First-principles data

HSE06 hybrid DFT gives Y3PdZn2 (P4/mmm) a DOS within ~0.2 eV of E_F of 0.522 states/eV per atom, a Voigt–Reuss–Hill shear modulus of 35.50 GPa, a Hill Young's modulus E_H of 90.86 GPa, a C11 of 113.5 GPa, a C12 of 51.12 GPa and a C13 of 47.14 GPa. DFT (PBEsol) gives K2NaLiSSe (Pmm2) a formation energy per atom of -1.1 eV atom⁻¹. r2SCAN meta-GGA gives calcium ferrite-type strontium indium oxide (-1% biaxial strain in the (010) plane) a lowest zone-centre optic mode frequency (negative when imaginary) of 72.82 cm-1, an ε_∞ (isotropic average) of 4.176 and a long-wavelength index of refraction (isotropic average) of 2.043. r2SCAN meta-GGA predicts that BaLa2S4 (Fd-3m) has an electron effective mass m* of 0.67 m_e. PET-OMat-S (machine-learned potential) gives LaCuAl3 (I4mm) a volume of 20 A^3/atom. r2SCAN meta-GGA predicts that VIrGa (I4mm) has a volume of 14 A^3/atom. DFT (PBEsol) gives YScSb2 (R-3m) a θ_D from the mean sound velocity of 280.9 K. r2SCAN meta-GGA predicts that La3Ga2 (I4/mmm) (remark: without LO-TO splitting) has an ω_max(Γ) of 126 cm-1. HISS+SOC gives MgSe2 (Pnnm) (on the lattice of MgTe2) (remark: without LO-TO splitting) an ω_max(Γ) of 260 cm-1. r2SCAN meta-GGA predicts that Na2LaTlI6 (R3) (at 2 GPa) has a lowest zone-centre optic mode frequency (negative when imaginary) of 26.22 cm-1, an ε_∞ (isotropic average) of 4.109, a long-wavelength index of refraction (isotropic average) of 2.027 and an optical anisotropy Δn (n_e − n_o) of -0.011. r2SCAN+SOC gives Ba2Rh2Zn (R-3m) (remark: doubtful) a DOS within ~0.2 eV of E_F of 0.601 states/eV per atom. r2SCAN+D3(BJ) predicts that PtCl3I (C2/m) (+1.2% biaxial strain in the (001) plane) (remark: doubtful: this method may have relaxed the cell to another structure than the given one) has a lowest zone-centre optic mode frequency (negative when imaginary) of 49.05 cm-1.